DFT results

We ran DFT (r2SCAN) on a neutral Ne interstitial in monoclinic BaCrSeO6 (space group C2, No. 5) (27-atom cell, from the pure elements) and found that its E_form is 0.68 eV.

We ran DFT-PBEsol on a rhombohedral Nb6Ru7(10-11) slab (space group R-3m, No. 166) (4.4 Å film) and found that its work function φ is 4.15 eV.

We ran DFT-PBEsol on a hexagonal LaHfAu2Ga2(11-20) slab (space group P-6m2, No. 187) (6.7 Å film) and found that its electronic DOS in a window of about ±0.2 eV centered on the Fermi energy is 0.870 states/eV per atom.

We ran hybrid DFT (HSE06) on the (001) surface of TaVSi (space group Pnma) (15.7 Å film) and found that its calculated bandgap is 0.00 eV.

When the (001) surface of stishovite (SiO2) (space group P42/mnm) (9.4 Å film) is calculated with DFT-PBEsol, the ionisation energy is 6.72 eV. Experimentally, SiO2 (amorphous) has an ionisation energy of 9.4 eV.

We ran PBEsol+SOC on a neutral missing Ga atom (site 1 of 2) in rhombohedral Zn3Ga2Se6 (space group R3, No. 146) (44-atom cell) (remark: doubtful: the moment doesn't fit the electron count, so bands are partly filled on this k-mesh) and found that its total spin magnetic moment of the cell is 2.216 μ_B, its largest atomic spin magnetic moment is 0.259 μ_B and its largest absolute orbital contribution to an atom's magnetic moment is 0.015 μ_B.

We ran r2SCAN+SOC on Zn substituting for Ga in HfZr2Ga2 (space group P4/mbm) (1 in 12) and found that its electronic DOS in a window of about ±0.4 eV centered on the Fermi energy is 1.004 states/eV per atom.

When Au incorporated on the Ag sublattice (9-fold site) in tetragonal MgAgSb (space group I-4c2, No. 120) (1 in 8) is calculated with hybrid DFT (HSE06), the ΔE_sub is -0.39 eV.

When a cubic CrIr3(311) slab (space group Pm-3m, No. 221) (4.6 Å film) is calculated with DFT-PBEsol, the γ_surf is 3.43 J/m^2.

When a monoclinic Li2TaO3(010) slab (space group C2/m, No. 12) (13.2 Å film) is calculated with hybrid DFT (HSE06), the calculated direct band gap is 2.013 eV.

When the (11-20) surface of LaZnAsN (space group R3m) (4.0 Å film) is calculated with r2SCAN+SOC (remark: doubtful: it includes the strain energy of another functional's geometry), the γ_surf is 0.78 J/m^2.

When Si incorporated on the In sublattice (site 2 of 2) in rhombohedral ScIn2GaN4 (space group R3m, No. 160) (1 in 8) is calculated with r2SCAN+rVV10 (remark: doubtful), the ΔE_sub is 0.42 eV.

When a tetragonal TiIrCoAl(110) slab (space group P4mm, No. 99) (10.6 Å film) is calculated with hybrid DFT (HSE06) (remark: doubtful: it includes the strain energy of another functional's geometry), the γ_surf is 1.73 J/m^2.

When a freestanding sheet of monoclinic Mo2S2SeTe (space group C2/m, No. 12) (2 layers) is calculated with rVV10, the hole effective mass (harmonic mean over directions) is 2.360 m_0.

We ran DFT (r2SCAN) on a neutral missing Bi atom (next to 3 Au and 3 Cu) in trigonal AuCu3Sn2Bi2 (space group P3m1, No. 156) (32-atom cell) and found that its average displacement of first-nearest-neighbor atoms away from the defect site is -0.013 Å and its maximum displacement of a host atom from its unrelaxed position is 0.097 Å.

When S incorporated on the O sublattice (site 8 of 9) in triclinic Ba2Ru7O18 (space group P-1, No. 2) (1 in 18) is calculated with AM05, the electronic DOS in a window of about ±0.4 eV centered on the Fermi energy is 0.722 states/eV per atom, the spin polarisation near the Fermi level is -0.75 %, the total spin magnetic moment of the cell is 0.461 μ_B and the largest atomic spin magnetic moment is 0.339 μ_B.

We ran hybrid DFT (HSE06) on the (11-20) surface of RbK3Na2As2 (space group P3m1) (5.3 Å film) and found that its E_vac − E_CBM is 1.90 eV.

We ran DFT (r2SCAN) on a neutral missing Sr atom (site 2 of 2) in orthorhombic Sr4RuGaO8 (space group Cmmm, No. 65) (28-atom cell) (remark: not the ground state) and found that its average displacement of first-nearest-neighbor atoms away from the defect site is 0.104 Å and its maximum displacement of a host atom from its unrelaxed position is 0.201 Å.

We ran PET-OMat-S (machine-learned potential) on orthorhombic Y4BSe3 (space group Cmmm, No. 65) and found that its Hill shear modulus is 48.24 GPa, its E_Hill is 118.8 GPa, its ν_H is 0.231, its polycrystalline P-wave velocity is 5.043 km s⁻¹, its speed of sound (shear waves, polycrystal) is 2.983 km s⁻¹ and its Debye temperature from elastic constants is 345.4 K.

When a rhombohedral RbCrSe2(11-20) slab (space group R3m, No. 160) (5.7 Å film) is calculated with DFT (r2SCAN) (remark: doubtful: the cell's symmetry or starting geometry may have kept it from a lower structure), the γ_surf is 0.58 J/m^2.

When Ba substituting for Sr in SrRh2B2 (space group Fddd) (1 in 8) is calculated with PET-MAD-S 1.6 (machine-learned potential), the ΔE_sub is 0.59 eV.

We ran DFT-PBEsol on W substituting for Nb (site 1 of 2) in NbMo3N4 (space group P3m1) (25% W) and found that its electronic DOS in a window of about ±0.4 eV centered on the Fermi energy is 0.368 states/eV per atom.

We ran DFT (r2SCAN) on monoclinic AgGa4Al3 (space group C2/m, No. 12) and found that its shortest interatomic contact is 2.669 Å.

We ran DFT (LDA) on a tetragonal KCaAs(100) slab (space group P4/nmm, No. 129) (10.1 Å film) and found that its calculated direct band gap is 1.032 eV.

We ran DFT-PBEsol on Cu substituting for Pt in Pt2Ni3 (space group I4/mmm) (1 in 10) and found that its ΔE_sub is -0.13 eV.

We ran hybrid DFT (HSE06) on rhombohedral CsCdN3O6 (space group R3, No. 146) and found that its calculated largest E_g near the Fermi energy is 4.316 eV and its calculated HOMO-LUMO gap is 4.316 eV.

We ran DFT (LDA) on a hexagonal Mg2PtSn(0001) slab (space group P63/mmc, No. 194) (12.6 Å film) and found that its work function φ is 2.94 eV.

We ran WC on vanadium incorporated on the Hf sublattice in rhombohedral CaLa2HfO6 (space group R3, No. 146) (1 in 4) and found that its calculated HOMO-LUMO gap is 0.143 eV.

We ran r2SCAN+rVV10 on Si incorporated on the Ga sublattice (site 1 of 4) in monoclinic Ga4P3As (space group Pm, No. 6) (1 in 16) (remark: doubtful: it includes the strain energy of another functional's geometry) and found that its ΔE_sub is 1.05 eV.

We ran PET-OMat-S (machine-learned potential) on Cu incorporated on the Fe sublattice in tetragonal Mn2FeNi (space group P4/mmm, No. 123) (1 in 8) and found that its ΔE_sub is 0.11 eV.

We ran DD-RSH-CAM on Bi incorporated on the Te sublattice in tetragonal NaGaTe2 (space group I-42d, No. 122) (1 in 16) (remark: doubtful) and found that its calculated largest E_g near the Fermi energy is 1.298 eV.

We ran DFT (r2SCAN) on orthorhombic CaAuZn2Ga (space group Fmm2, No. 42) and found that its volume per atom is 19.4 Å3/atom.